* threefold-coordinated Ga with a dangling bond, bonded to two As and one O, near the interface of Al₂O₃ on the Ga-terminated GaAs(001) surface, 0.5 Å into the GaAs from interface 2, the lower cation-terminated (001) face of GaAs against Al2O3, total charge +1, reaction: Ga-H → bare Ga + H in a nearby bond: r2SCAN (remark: one path at one site in one model; only H's modes are counted; not checked against measurements) zero-point correction to the forward barrier (with hydrogen) -0.068 eV, zero-point correction to the forward barrier (with deuterium) -0.048 eV, zero-point correction to the reverse barrier (with hydrogen) -0.054 eV, zero-point correction to the reverse barrier (with deuterium) -0.038 eV, zero-point correction to the reaction energy (with hydrogen) -0.014 eV, zero-point correction to the reaction energy (with deuterium) -0.010 eV
* amorphous indium-gallium oxide (3:1 In:Ga), O atom (neighbours Ga at 1.84 Å (which has 4 O), In at 2.11 Å (5 O), In at 2.21 Å (6 O); 2.57 Å from the defect) at an O vacancy (charge 0; the missing O was bonded to 2 In and 2 Ga; nearest metals Ga at 1.8 Å, In at 1.9 Å, Ga at 2.2 Å, In at 2.7 Å and Ga at 3.3 Å): HSE06 on r2SCAN geometries (remark: such values missed their lab check; a learned potential made the glass; it may ionize in a larger cell) quadrupole coupling C_Q of ¹⁷O 5.46 MHz, field-gradient asymmetry η 0.12
* amorphous In-Zn oxide (In:Zn = 1:1), O atom (bonded to 2 In and 2 Zn; 2.39 Å from the defect) at an O vacancy holding one H (charge +1; as H on metal; the missing O was bonded to 3 In and 1 Zn; nearest metals In at 2.0 Å, In at 2.3 Å, In at 2.5 Å, Zn at 2.6 Å and Zn at 2.6 Å): r2SCAN (remark: such values missed their lab check; a learned potential made the glass) quadrupole coupling C_Q of ¹⁷O 1.21 MHz, field-gradient asymmetry η 0.67
* polar orthorhombic hafnia (#29), Cu at an interstitial site (Cuᵢ), in the most stable geometry along its diffusion pathway: PBEsol (remark: not checked against measurements) relaxation volume (charge +2, Fermi level at the valence band top) 9.8 Å³, relaxation volume (charge +2, Fermi level at the conduction band bottom) 13.5 Å³
* amorphous Al2O3 with 7.2 OH per nm², SiH2Cl2 adsorbed, 1.11 nm² cell: r2SCAN+rVV10 (remark: includes a surface proton's move; one patch of a glass that a learned potential made; the slab has a lower form) change in the cell's dipole moment on adsorption (positive if its positive end points outward) -0.28 e Å, zero-point correction to the adsorption energy 0.09 eV, harmonic entropy of adsorption (250 °C, 1 bar) -179 J/(mol K)
* rock salt Al0.67Sc0.33N with In on 2.08% of the cation sites, stress-free, one quasi-random Al31Sc16InN48 cell: r2SCAN+rVV10 effective coordination number of N 5.8, mean bond length of N 2.100 Å
* 2,4-dimethyl-1,3-pentadiene adsorbed on α-cristobalite SiO2(101) with 4.9 single silanols per nm², coverage 0.61 per nm², intact: HSE06-D3//r2SCAN+rVV10 (remark: the same calculation in r2SCAN+rVV10 missed its lab check) adsorption energy (negative if bound) -0.79 eV
* monoclinic P21/c Hf₀.₅Zr₀.₅O₂ with 3.12% cation-site Ba doping and 1.56% of O sites vacant for charge compensation, Zr₁₆Hf₁₅BaO₆₃ SQS supercell, one configuration, matched to the polar phase's (001) plane at +3% biaxial strain, own lowest-energy orientation: LDA (remark: not checked against measurements) shortest edge of the pseudocubic cell 5.062 Å, middle edge of the pseudocubic cell 5.149 Å, longest edge of the pseudocubic cell 5.374 Å